Task: estimate the r2SCAN result for Mn4Fe2P3 (Amm2).
Answer: avg. Bader vol. (Mn) 10.3 Å^3, avg. Bader vol. (Fe) 10.8 Å^3 and avg. Bader vol. (P) 15.8 Å^3

Q: What does r2SCAN+rVV10 give for Ni3Au3Te8 (R-3m)?
A: The avg. Bader vol. (Ni) is 12.5 Å^3, the avg. Bader vol. (Au) is 26.4 Å^3 and the avg. Bader vol. (Te) is 28.6 Å^3.

Q: What does r2SCAN+U give for MgFeAl6Si2O12(BO3)2 (Pmc21)?
A: The avg. Bader vol. (Mg) is 5.0 Å^3, the avg. Bader vol. (Fe) is 11.5 Å^3, the avg. Bader vol. (Al) is 3.3 Å^3, the avg. Bader vol. (Si) is 2.8 Å^3, the avg. Bader vol. (B) is 1.6 Å^3 and the avg. Bader vol. (O) is 15.1 Å^3.

Q: What does r2SCAN+rVV10 give for lead monoxide (PbO) (Pmn21)?
A: The avg. Bader vol. (Pb) is 24.1 Å^3 and the avg. Bader vol. (O) is 13.5 Å^3.

Task: estimate the r2SCAN+rVV10 result for Ba2LaAl2As4 (C2/m).
Answer: avg. Bader vol. (Ba) 29.1 Å^3, avg. Bader vol. (La) 22.5 Å^3, avg. Bader vol. (Al) 8.8 Å^3 and avg. Bader vol. (As) 37.4 Å^3

Q: What does r2SCAN give for Co2Ir (Cmcm)?
A: The avg. Bader vol. (Co) is 10.1 Å^3 and the avg. Bader vol. (Ir) is 16.3 Å^3.

Q: What does r2SCAN give for TaRuRhIn (F-43m)?
A: The avg. Bader vol. (Ta) is 13.7 Å^3, the avg. Bader vol. (Ru) is 18.1 Å^3, the avg. Bader vol. (Rh) is 17.7 Å^3 and the avg. Bader vol. (In) is 14.7 Å^3.

Q: What does r2SCAN+rVV10 give for CdSnSBr2 (Cmcm)?
A: The avg. Bader vol. (Cd) is 17.0 Å^3, the avg. Bader vol. (Sn) is 25.0 Å^3, the avg. Bader vol. (S) is 27.7 Å^3 and the avg. Bader vol. (Br) is 32.8 Å^3.

Q: What does r2SCAN give for LiPbP3O9 (P-1)?
A: The avg. Bader vol. (Li) is 3.4 Å^3, the avg. Bader vol. (Pb) is 20.5 Å^3, the avg. Bader vol. (P) is 2.9 Å^3 and the avg. Bader vol. (O) is 16.2 Å^3.

Task: estimate the r2SCAN result for TbCd3 (Cmcm).
Answer: avg. Bader vol. (Tb) 19.3 Å^3 and avg. Bader vol. (Cd) 24.6 Å^3

Q: What does r2SCAN give for PbPdTeO6 (P-31c)?
A: The avg. Bader vol. (Pb) is 21.8 Å^3, the avg. Bader vol. (Pd) is 11.1 Å^3, the avg. Bader vol. (Te) is 8.8 Å^3 and the avg. Bader vol. (O) is 14.3 Å^3.

Task: estimate the r2SCAN+rVV10 result for bismuth arsenide (BiAs) (Fm-3m).
Answer: avg. Bader vol. (Bi) 26.1 Å^3 and avg. Bader vol. (As) 26.9 Å^3

Q: What does r2SCAN give for CaMg5Zn2 (Immm)?
A: The avg. Bader vol. (Ca) is 16.7 Å^3, the avg. Bader vol. (Mg) is 13.4 Å^3 and the avg. Bader vol. (Zn) is 47.5 Å^3.

Task: estimate the r2SCAN+rVV10 result for Tl2AgICl6 (C2/m).
Answer: avg. Bader vol. (Tl) 36.7 Å^3, avg. Bader vol. (Ag) 17.7 Å^3, avg. Bader vol. (I) 27.5 Å^3 and avg. Bader vol. (Cl) 31.3 Å^3

Task: estimate the r2SCAN result for HfRh6Ga5 (Cmmm).
Answer: avg. Bader vol. (Hf) 11.7 Å^3, avg. Bader vol. (Rh) 16.8 Å^3 and avg. Bader vol. (Ga) 11.4 Å^3

Q: What does r2SCAN+U give for CsTlUCl6 (P-31c)?
A: The avg. Bader vol. (Cs) is 41.1 Å^3, the avg. Bader vol. (Tl) is 34.4 Å^3, the avg. Bader vol. (U) is 19.1 Å^3 and the avg. Bader vol. (Cl) is 35.4 Å^3.